First-principles data

1. Pnma IrSi(010) on P-4m2 AlInP2(100) [zincblende (110)]: r2SCAN+rVV10 (remark: this method failed a lab check: work of separation) work per unit area to separate the interface into two free surfaces 2.12 J/m²
2. Pbca HfO2(010) on P63mc CdSe(11-20): r2SCAN+rVV10 work per unit area to separate the interface into two free surfaces 0.957 J/m², minimum atom–atom distance between film and substrate 2.21 angstrom, interface dipole potential 0.203 eV
3. Na(110) (Im-3m)/TbHg(110) (Pm-3m) stack: r2SCAN+rVV10 work per unit area to separate the interface into two free surfaces 0.930 J/m², minimum atom–atom distance between film and substrate 3.21 angstrom, work function difference (Na minus TbHg) -0.886 eV
4. BaO2(001) (I4/mmm)/ZnO(11-20) (P63mc) stack: r2SCAN+rVV10 work per unit area to separate the interface into two free surfaces 1.34 J/m², minimum atom–atom distance between film and substrate 2.07 angstrom, interface dipole potential -1.83 eV
5. Ba2NF(0001) (R-3m)/Al2O3(0001) (R-3c) stack: r2SCAN+rVV10 work per unit area to separate the interface into two free surfaces 1.53 J/m², minimum atom–atom distance between film and substrate 1.72 angstrom, interface dipole potential -0.567 eV
6. I41/amd Sn(100) on Fm-3m LaSe(100), fit 2: r2SCAN+rVV10 work per unit area to separate the interface into two free surfaces 1.47 J/m², minimum atom–atom distance between film and substrate 3.32 angstrom, work function difference (Sn minus LaSe) 1.89 eV
7. Cu(111) (Fm-3m)/HfTe2(0001) (P-3m1) stack: r2SCAN+rVV10 work per unit area to separate the interface into two free surfaces 1.05 J/m², minimum atom–atom distance between film and substrate 2.54 angstrom, work function difference (Cu minus HfTe2) -0.0773 eV
8. Ca3VN3(100) (Cmcm)/BiVO4(010) (C2/c) stack: r2SCAN+rVV10 work per unit area to separate the interface into two free surfaces 1.42 J/m², minimum atom–atom distance between film and substrate 2.25 angstrom, interface dipole potential -2.85 eV
9. BaMg2As2(0001) (P-3m1)/Si(100) (Fd-3m) stack, lattice match 4: r2SCAN+rVV10 work per unit area to separate the interface into two free surfaces 1.22 J/m², minimum atom–atom distance between film and substrate 2.43 angstrom, interface dipole potential -1.59 eV
10. Ti5Se4(110) (I4/m)/ZrO2(11-1) (P21/c) stack: r2SCAN+rVV10 (remark: this method failed a lab check: work of separation) work per unit area to separate the interface into two free surfaces 1.21 J/m²
11. NdTe(100) (Fm-3m)/TbTe(100) (Fm-3m) stack: r2SCAN+rVV10 work per unit area to separate the interface into two free surfaces 0.874 J/m², minimum atom–atom distance between film and substrate 3.17 angstrom, work function difference (NdTe minus TbTe) 0.153 eV
12. LuNiSb(110) (F-43m)/MgO(100) (Fm-3m) stack: r2SCAN+rVV10 work per unit area to separate the interface into two free surfaces 0.865 J/m², minimum atom–atom distance between film and substrate 2.32 angstrom, interface dipole potential 1.80 eV
13. Au(001)/HfO2(100) (polar orthorhombic hafnia structure) interface: r2SCAN+rVV10 (remark: this method failed a lab check: a work of adhesion's change between two substrates) reversible work per unit area to separate the interface into two free surfaces 0.700 J/m², adhesion energy Wad (capped at twice the metal's surface energy) 0.699 J/m², contact angle 120 degrees
14. Pt(111) (Fm-3m)/MoSi2(101) (I4/mmm) stack: r2SCAN+rVV10 work per unit area to separate the interface into two free surfaces 4.51 J/m², minimum atom–atom distance between film and substrate 2.24 angstrom, work function difference (Pt minus MoSi2) 0.713 eV
15. Be2C(111) (Fm-3m)/NaInSe2(01-12) (R-3m) stack: r2SCAN+rVV10 work per unit area to separate the interface into two free surfaces 0.402 J/m², minimum atom–atom distance between film and substrate 2.36 angstrom, interface dipole potential -1.11 eV
16. F-43m ZnTe(100) on Amm2 BaTiO3(100): r2SCAN+rVV10 work per unit area to separate the interface into two free surfaces 0.645 J/m², minimum atom–atom distance between film and substrate 2.06 angstrom, interface dipole potential 0.933 eV
17. ScVO4(100) (I41/amd)/Te(10-10) (P3121) stack: r2SCAN+rVV10 work per unit area to separate the interface into two free surfaces 0.329 J/m², minimum atom–atom distance between film and substrate 3.10 angstrom, interface dipole potential 0.475 eV
18. BaTiO3(100) (Amm2)/RuTe2(100) (Pa-3) stack: r2SCAN+rVV10 work per unit area to separate the interface into two free surfaces 0.489 J/m², minimum atom–atom distance between film and substrate 2.88 angstrom, interface dipole potential 0.292 eV
19. InGaP2(100) (P-4m2) [zincblende (110)]/LaRhO3(001) (Pnma) stack: r2SCAN+rVV10 work per unit area to separate the interface into two free surfaces 2.04 J/m², minimum atom–atom distance between film and substrate 1.90 angstrom, interface dipole potential 0.671 eV
20. AlB2(0001) (P6/mmm)/TiSi(110) (Pnma) stack: r2SCAN+rVV10 work per unit area to separate the interface into two free surfaces 2.75 J/m², minimum atom–atom distance between film and substrate 2.09 angstrom, work function difference (AlB2 minus TiSi) 2.03 eV
21. GaP(110) (F-43m)/SnO2(100) (P42/mnm) stack, lattice match 2: r2SCAN+rVV10 work per unit area to separate the interface into two free surfaces 1.08 J/m², minimum atom–atom distance between film and substrate 1.64 angstrom, interface dipole potential -0.992 eV
22. Mo3Si(110) (Pm-3n)/NiSi(001) (Pnma) stack: r2SCAN+rVV10 work per unit area to separate the interface into two free surfaces 4.57 J/m², minimum atom–atom distance between film and substrate 2.37 angstrom, work function difference (Mo3Si minus NiSi) -0.785 eV
23. I-42m Cu2CdGeTe4(001) on F-43m InP(100), fit 2: r2SCAN+rVV10 work per unit area to separate the interface into two free surfaces 1.36 J/m², minimum atom–atom distance between film and substrate 2.24 angstrom, interface dipole potential -0.481 eV
24. Sc2C(0001) (P-3m1)/Zn(0001) (P63/mmc) stack, lattice match 2: r2SCAN+rVV10 work per unit area to separate the interface into two free surfaces 2.28 J/m², minimum atom–atom distance between film and substrate 2.80 angstrom, work function difference (Sc2C minus Zn) -0.219 eV
25. CuAu3(111) (Pm-3m)/TbAs(100) (Fm-3m) stack: r2SCAN+rVV10 work per unit area to separate the interface into two free surfaces 1.63 J/m², minimum atom–atom distance between film and substrate 2.53 angstrom, work function difference (CuAu3 minus TbAs) 1.11 eV
26. SrTe(100) (Fm-3m)/KNdTe2(10-14) (R-3m) stack: r2SCAN+rVV10 work per unit area to separate the interface into two free surfaces 0.797 J/m², minimum atom–atom distance between film and substrate 3.25 angstrom, interface dipole potential -0.220 eV
27. RbYS2(0001) (R-3m)/Ag2BaSnSe4(010) (I222) stack: r2SCAN+rVV10 work per unit area to separate the interface into two free surfaces 0.212 J/m², minimum atom–atom distance between film and substrate 3.52 angstrom, interface dipole potential -2.03 eV
28. Na(111) (Im-3m)/PtSn2(111) (Fm-3m) stack: r2SCAN+rVV10 work per unit area to separate the interface into two free surfaces 1.12 J/m², minimum atom–atom distance between film and substrate 2.96 angstrom, work function difference (Na minus PtSn2) -1.64 eV
29. NbGa3(101) (I4/mmm)/CdSnAs2(110) (I-42d) stack: r2SCAN+rVV10 (remark: this method failed a lab check: work of separation) work per unit area to separate the interface into two free surfaces 1.72 J/m²
30. P63/mmc Hf(10-10) on Pmn21 Cu2ZnSiS4(110): r2SCAN+rVV10 (remark: this method failed a lab check: work of separation) work per unit area to separate the interface into two free surfaces 2.24 J/m²
31. Li2S(111) (Fm-3m)/Ge(111) (Fd-3m) stack: r2SCAN+rVV10 work per unit area to separate the interface into two free surfaces 0.531 J/m², minimum atom–atom distance between film and substrate 2.99 angstrom, interface dipole potential -1.05 eV
32. Ca2SiO4(010) (Pnma)/Nb2O5(100) (C2/c) stack: r2SCAN+rVV10 work per unit area to separate the interface into two free surfaces 1.54 J/m², minimum atom–atom distance between film and substrate 2.02 angstrom, interface dipole potential -1.80 eV